First-principles data

crystal & system & functional & remark & result \\
\hline
amorphous SiO₂ surface with an OH density of 4.1 nm⁻² & reaction O-H* + HfCl4 → O-HfCl3* + HCl at a full inhibitor layer of trimethoxy(propyl)silane (bound by Si(nPr)(OMe)3 + H* → SiC5H13O2* + CH4O; 2.8 per nm²), 1.45 nm² cell & r2SCAN+rVV10 & an unconfirmed saddle; one patch of a glass that a learned potential made; the slab has a lower form & reacting H···Cl separation at the transition state 1.70 Å; reacting Hf···O separation at the transition state 2.22 Å; reacting O···H separation at the transition state 1.07 Å; reacting Hf···Cl separation at the transition state 3.31 Å \\
amorphous TiO₂ surface with an OH density of 4.1 nm⁻² & reaction O-H* + MoO2Cl2 → O-MoO2Cl* + HCl at a full inhibitor layer of trimethoxy(propyl)silane (bound by Si(nPr)(OMe)3 + H* → SiC5H13O2* + CH4O; 2.0 per nm²), less one molecule per cell,, 1.46 nm² cell & r2SCAN+rVV10 & one patch of a glass that a learned potential made & reacting H···Cl separation at the transition state 1.44 Å; reacting Mo···O separation at the transition state 2.17 Å; reacting O···H separation at the transition state 1.34 Å; reacting Mo···Cl separation at the transition state 3.00 Å \\
amorphous Al₂O₃ surface with an OH density of 7.2 nm⁻² & reaction O-H* + MoO2Cl2 → O-MoO2Cl* + HCl at a full inhibitor layer of aniline (bound by aniline + OH* → C6H6N* + H2O; 4.5 per nm²), 1.11 nm² cell & r2SCAN+rVV10 & an unconfirmed saddle; one patch of a glass that a learned potential made; the slab has a lower form & reacting H···Cl separation at the transition state 1.35 Å; reacting Mo···O separation at the transition state 2.31 Å; reacting O···H separation at the transition state 1.67 Å; reacting Mo···Cl separation at the transition state 2.62 Å \\
amorphous Si3N4 with 4.3 NH2 and 4.3 NH per nm² & reaction [C2H4S2]H* + HfCl4 → [C2H4S2]HfCl3* + HCl at a full inhibitor layer of 1,2-ethanedithiol (bound by ethanedithiol + NH2* → C2H5S2* + NH3; 3.4 per nm²), less one molecule per cell,, 1.16 nm² cell & r2SCAN+rVV10 & one patch of a glass that a learned potential made; the reference layer relaxed to a lower form; the slab has a lower form & reacting H···Cl separation at the transition state 1.37 Å; reacting Hf···S separation at the transition state 2.45 Å; reacting S···H separation at the transition state 1.97 Å; reacting Hf···Cl separation at the transition state 3.24 Å \\
Cu2O(100) with 5.6 bridging OH per nm² (a model of copper's native oxide) & reaction O-H* + MoCl5 → O-MoCl4* + HCl at a full inhibitor layer of aniline (bound by aniline + OH* → C6H6N* + H2O; 4.2 per nm²), 1.43 nm² cell & r2SCAN+rVV10 & - & reacting H···Cl separation at the transition state 1.38 Å; reacting Mo···O separation at the transition state 1.85 Å; reacting O···H separation at the transition state 1.51 Å; reacting Mo···Cl separation at the transition state 2.74 Å \\
m-ZrO₂(-111) hydroxylated with 4.5 bridging OH nm⁻² & reaction O-H* + MoO2Cl2 → O-MoO2Cl* + HCl at a full inhibitor layer of ethanol (bound by EtOH + OH* → C2H5O* + H2O; 4.5 per nm²), less one molecule per cell,, 1.33 nm² cell & r2SCAN+rVV10 & an unconfirmed saddle & reacting H···Cl separation at the transition state 2.20 Å; reacting Mo···O separation at the transition state 2.13 Å; reacting O···H separation at the transition state 0.98 Å; reacting Mo···Cl separation at the transition state 3.02 Å \\
amorphous Ta₂O₅ surface with an OH density of 4.7 nm⁻² & reaction O-H* + HfCl4 → O-HfCl3* + HCl at a full inhibitor layer of butanethiol (bound by BuSH + OH* → C4H9S* + H2O; 3.1 per nm²), less one molecule per cell,, 1.27 nm² cell & r2SCAN+rVV10 & an unconfirmed saddle; one patch of a glass that a learned potential made; the slab has a lower form & reacting H···Cl separation at the transition state 1.40 Å; reacting Hf···O separation at the transition state 2.05 Å; reacting O···H separation at the transition state 1.46 Å; reacting Hf···Cl separation at the transition state 2.75 Å \\
amorphous HfO₂ surface with an OH density of 6.7 nm⁻² & reaction O-H* + HfCl4 → O-HfCl3* + HCl at a full inhibitor layer of butylamine (bound by BuNH2 + OH* → C4H10N* + H2O; 4.2 per nm²), less one molecule per cell,, 1.19 nm² cell & r2SCAN+rVV10 & an unconfirmed saddle; one patch of a glass that a learned potential made & reacting H···Cl separation at the transition state 1.30 Å; reacting Hf···O separation at the transition state 1.98 Å; reacting O···H separation at the transition state 2.09 Å; reacting Hf···Cl separation at the transition state 2.86 Å \\